- wurtzite-derived Zn2PN3 (010) surface: r2SCAN+rVV10 surface formation energy 1.83 J m⁻²
- SiSe2 (space group No. 14), Cr dopant on a Si site: the study of a defect (r2SCAN+rVV10, along one configuration coordinate) full width at half maximum of the defect emission at 300 K 0.35 eV, Huang-Rhys factor of the defect 13.4
- ordered PtSe0.25S0.75 (space group No. 115): DFT (r2SCAN) mass density 10.24 g/cm^3, energy relative to competing phases 14 meV per atom, cohesive energy 4.76 eV atom⁻¹
- CrI2Cl (space group No. 12): hybrid DFT (HSE06) theoretical smallest direct gap 1.94 eV
- CsBF4 (space group No. 62): DFT (r2SCAN) mass density 3.44 g/cm^3, energy relative to competing phases -238 meV per atom, cohesive energy 4.99 eV atom⁻¹; vs expt.: density 3.305 g/cm³ (barite type)
- SnSbTe3 (space group No. 11): r2SCAN+rVV10 V/N 32.6 Å³ per atom
- ZnSe, face: (2 1 0): r2SCAN+rVV10 area fraction of {210} facets in the Wulff shape 0.0 %
- Zn4HfTi5O16 (space group Cm): r2SCANh formation energy from the elements -2.84 eV atom⁻¹
- MnCoB3 (131) surface (space group No. 63): DFT (r2SCAN) surface formation energy 1.91 J m⁻²
- Ca3NiMnO6 (11-20) surface (space group No. 167): RPBE Ead of O using RPBE 2.47 eV, Ead of Cl using RPBE -0.96 eV, oxygen adsorption energy minus chlorine adsorption energy calculated with the RPBE functional 3.43 eV
- Zr7Ta8CrC16 (space group P-1): DFT (r2SCAN) mass density 10.23 g/cm^3, energy relative to competing phases 20 meV per atom, cohesive energy 7.96 eV atom⁻¹, electronic DOS g(EF) 0.25 per eV per atom
- V20Si4C7As (space group No. 35): DFT (r2SCAN) rigidity modulus 165 GPa, E 404 GPa